Computed values

| formula | space group | system | theory | remark | result |
|---|---|---|---|---|---|
| Sc$_{2}$SiTe | R$\bar{3}$m | under biaxial strain of +2% in the (10$\bar{1}$0) plane, other dimensions fixed | HSE03+SOC | - | calculated band gap 0.0 eV |
| Ga2Al2PSb3 | Fmm2 | - | r2SCAN | doubtful | ⟨ε$_{∞}$⟩ 11.61; mean long-wavelength refractive index 3.408 |
| Cr6PdPtN2 | Fm-3m | - | LDA | - | formation energy from the elements -0.4 eV/atom |
| Sr$_{2}$LuPO$_{6}$ | Fm$\bar{3}$m | initially C2/m | r2SCAN | - | relative energy E$_{rel}$ (reference: Fm$\bar{3}$m structure) 0.00 meV per atom |
| CaCdSi | P4/nmm | - | PET-OMAD-S (machine-learned potential) | without LO-TO splitting | top zone-centre optical mode 269 cm⁻¹ |
| Hg$_{2}$Zn$_{3}$S$_{2}$Te$_{3}$ | R3m | +3% shear, axes [1$\bar{1}$00] and [11$\bar{2}$0] | Stillinger-Weber (force field) | - | lowest Γ-point phonon frequency excluding acoustic modes (imaginary reported as negative) 28.40 cm⁻¹ |
| LaCu$_{2}$BiO$_{2}$Se$_{2}$ | P4mm | - | LDA | - | elastic stiffness constant C$_{44}$ 17.62 GPa; polycrystalline Poisson's ratio ν (Hill average) 0.353; longitudinal acoustic velocity (polycrystalline average) 3.981 km s⁻¹; aggregate shear-wave velocity V$_{S}$ 1.895 km s⁻¹; Debye temperature from elastic constants 246.9 K |
| hexagonal CdTe | - | uniaxial ε_[0001] = +1%, ε$_{⊥}$ = 0 | r2SCAN | - | lowest Γ-point phonon frequency excluding acoustic modes (imaginary reported as negative) 29.36 cm⁻¹ |
| Cs2NaAlBr5F | I4mm | - | HSE06 | doubtful: it includes the strain energy of another functional's geometry | excess enthalpy over a mechanical mixture of Fm$\bar{3}$m Cs$_{2}$NaAlF$_{6}$ and Fm$\bar{3}$m Cs$_{2}$NaAlBr$_{6}$ 5.755 meV per atom |
| K$_{2}$Sb$_{2}$STe$_{2}$Se | P1 | - | DD-RSH-CAM | - | calculated band gap 1.9 eV |
| Be$_{4}$CdSSe$_{4}$ | Imm2 | - | HSE06 | - | calculated band gap 3.6 eV |
| CaPdRhP2 | I-4m2 | - | LDA | - | density of electronic states g(E) within roughly 0.2 eV on either side of the Fermi level 0.496 states/eV per atom |